Q: What does scalar-relativistic r2SCAN give for an isolated pair of neutral Mn and Cs atoms (lowest electronic state found, relative to the separate atoms) (remark: not checked against measurements)?
A: The interaction energy (1.3 Å apart) is 46.92 eV, the interaction energy (1.4 Å apart) is 31.49 eV, the interaction energy (1.5 Å apart) is 21.19 eV, the interaction energy (1.6 Å apart) is 14.41 eV, the interaction energy (1.8 Å apart) is 7.036 eV and the interaction energy (2 Å apart) is 3.523 eV.

Q: What does HSE06 on r2SCAN geometries give for an O atom (neighbours Ga at 1.84 Å (which has 3 O), Ga at 1.93 Å (5 O), Zn at 2.10 Å (4 O), Zn at 2.17 Å (4 O); 2.33 Å from the defect) at an O vacancy (charge +1; the missing O was bonded to 1 Ga and 3 Zn; nearest metals Ga at 1.7 Å, Zn at 1.9 Å, Zn at 2.5 Å, Zn at 2.7 Å and Ga at 3.2 Å) in amorphous ternary oxide containing gallium and zinc in a mole ratio of 1 to 5 (remark: not checked against measurements; a learned potential made the glass; this form is never the stable one in HSE06)?
A: The isotropic ¹⁷O hyperfine coupling is -61.2 MHz, the principal ¹⁷O hyperfine value (smallest in size) is -47.6 MHz, the principal ¹⁷O hyperfine value (middle in size) is -48.1 MHz and the principal ¹⁷O hyperfine value (largest in size) is -88.0 MHz.

Task: estimate the ωB97M-V/SMD//B3LYP-D4 with no outer waters result for [Sn(NO3)(OH)3(H2O)2]⁰(aq) (octahedral, singlet, ligand bound by 1 O; ligand, in any protonation state: nitrate).
Answer: HOMO energy -10.845 eV, LUMO energy (may be a diffuse state) 0.169 eV, continuum solvation energy -171.5 kJ/mol and dipole moment 15.32 D

Q: What does HSE06 on r2SCAN geometries give for an O atom (bonded to 2 In and 1 Ga; 3.50 Å from the defect) at an O vacancy (charge 0; the missing O was bonded to 3 In and 1 Zn; nearest metals Zn at 1.7 Å, In at 1.8 Å, In at 2.2 Å, In at 2.6 Å and Zn at 3.5 Å) in In-Ga-Zn oxide (amorphous, 2:1:1 metal atomic ratio) (remark: such values missed their lab check; a learned potential made the glass)?
A: The quadrupole coupling C_Q of ¹⁷O is 4.88 MHz.

Q: What does B3LYP-D4/C-PCM give for the first transition state in the aqueous cleavage of the Si-O bond of Si(OH)3-OSiH3 (a cluster model of SiO2) by HF with HCl (3 further explicit waters, etchant at 1 mol/L, its parts already together, associative path; at this point: Si-F forms and H transfer)?
A: The Si-O distance (bond to the leaving group) is 1.665 Å, the magnitude of the imaginary frequency is 155 cm-1, the Si-F distance (forming bond) is 2.082 Å and the angle between the forming bond and the bond to the leaving group is 179 degrees.

Task: estimate the PBE0-D3(BJ)//ωB97X-D3(BJ) result for the gas-phase ion-pair formation e⁻ + BCl2(dmae) → BCl2⁻ + dmae⁺ (rearranged) + e⁻ (dmae: 2-dimethylaminoethoxo) (remark: not checked against measurements).
Answer: thermochemical threshold energy at 0 K 9.94 eV

Q: What does PBEsol ΔSCF on r2SCAN+rVV10 geometries give for a C atom (bonded to 3 H and C; C-C 1.52 Å; one of 2 alike) of intact adsorbed GaEt3 on Mo(110)-(2×1) with 0.5 ML of O in threefold hollow sites (adsorption density 0.89 nm⁻²) (remark: not checked against measurements; at best metastable, as a reacted form is lower)?
A: The core-level C 1s binding-energy shift (relative to C bonded to 3 H and C in gaseous GaEt3, after adding the adsorbate-free surface's work function) is -1.43 eV.

Q: What does r2SCAN on r2SCAN+rVV10 geometries give for a surface Ti atom (bonded to 8 Si, and to In of the adsorbate; 0.1 Å below the adsorbate-free surface's top heavy atom) beside reacted InMe3 (split into C2H6In (on Si and Ti) and CH3 (on Si)) on clean C54 TiSi2(001) surface (adsorption density 0.64 nm⁻²) (remark: the thin slab distorts; the surface is metastable, as it has a lower form; other products may be lower)?
A: The Bader charge of Ti (ground state) is 1.21 e and the Bader charge of Ti (with the core hole, counting its charge) is 0.80 e.

Q: What does r2SCAN-D4//ωB97X-D3(BJ) give for the gas-phase dissociative ionization e⁻ + Mg(OH)(OMe) → Mg(OH)⁺ + OCH3 + 2 e⁻ (remark: not checked against measurements)?
A: The thermochemical threshold energy at 0 K is 11.25 eV.

Task: estimate the scalar-relativistic r2SCAN result for a pair of neutral Ga and Sb atoms in vacuum (pair potential normalized to the Coulomb repulsion of the bare nuclei, lowest electronic state obtained) (remark: not checked against measurements).
Answer: screening function (0.3 Å apart) 0.127, screening function (0.35 Å apart) 0.0993, screening function (0.4 Å apart) 0.0800, screening function (0.45 Å apart) 0.0639, screening function (0.5 Å apart) 0.0506 and screening function (0.6 Å apart) 0.0333

Task: estimate the LAK on r2SCAN geometries result for an In atom (bonded to 6 O at 2.14 to 2.37 Å) in In-Ga-Zn oxide (amorphous, 2:2:1 metal atomic ratio) (sample 7, generated by quenching, no defect introduced) (remark: such values missed their lab check, which had only other elements; a learned potential made the glass).
Answer: quadrupole coupling C_Q of ¹¹⁵In -131 MHz

Q: What does PBEsol give for the band of the N-H stretch of NH bonded to three Al (one mode per cell) at the reacting site after the step N2H4(g) → N2H3* + H* (at two bonded surface atoms (bare Al and bare N)) on clean AlN(10-10) (in-plane cell area of 1.2 nm²) (remark: not checked against measurements; the product may have lower forms)?
A: The infrared intensity (per cell, field normal to the surface) is 2.0 km/mol.

Task: estimate the r2SCAN result for Ti-doped tetragonal Hf0.5Zr0.5O2 (P42/nmc) with 6.25% of the cation sites substituted (on a (111) polar-phase template at -3% epitaxial strain, in its own energetically favored orientation, one Hf15Zr15Ti2O64 quasirandom configuration) (remark: the same calculation in r2SCAN+rVV10 missed its lab check; the tetragonal cell is distorted, and is tetragonal only on average).
Answer: energy relative to the polar Pca21 film -32.5 meV per formula unit

Task: estimate the ωB97M-V//ωB97X-D3(BJ) result for gaseous PtCl2 (name: platinum dichloride).
Answer: Pt 5d share of the extra electron's orbital in the relaxed anion 70 %, Cl 3p share of the extra electron's orbital in the relaxed anion 29 % and root-mean-square radius of the extra electron's orbital in the relaxed anion 1.7 Å

Q: What does transition-state theory on ωB97M-V//r2SCAN+rVV10 give for the reaction Ta(NtBu)(NMe2)3 → TaC10H27N4* (in which the surface's N-Si bond parts; Ta(NtBu)(NMe2)3 = (tert-butylimido)tris(dimethylamido)tantalum) on a-Si3N4 with 4.3 NH2/nm² and 4.3 NH/nm² (10 Pa gas pressure, 1.16 nm² cell) (remark: r2SCAN+rVV10 missed its lab check on sticking probabilities; crowded by its periodic images; its edge-sharing tetrahedra may be unusually reactive; one patch of a glass that a learned potential made; other bonds change too; the product can fall back, so it assumes a further step that takes 1 s; the slab has a lower form; with estimated vibrations)?
A: The log10 of the net rate per site in s⁻¹, ignoring competing reactions (150 °C) is -4.2, the log10 of the net rate per site in s⁻¹, ignoring competing reactions (250 °C) is -4.2, the log10 of the net rate per site in s⁻¹, ignoring competing reactions (350 °C) is -4.4 and the log10 of the net rate per site in s⁻¹, ignoring competing reactions (450 °C) is -5.8.

Task: estimate the HISS result for an unsaturated bond on a Ga atom bonded to three N atoms, close to the interface of Al2SiO5 on GaN(0001) (0.9 Å into the GaN from interface 1, the Ga face, (0001), of GaN against Al2SiO5, total charge +1, reaction: Ga-H + H on an anion → bare Ga + H2) (remark: one path at one site in one model; the reactants have a lower arrangement; not checked against measurements).
Answer: forward barrier 0.18 eV and reaction energy (final less initial state) -0.04 eV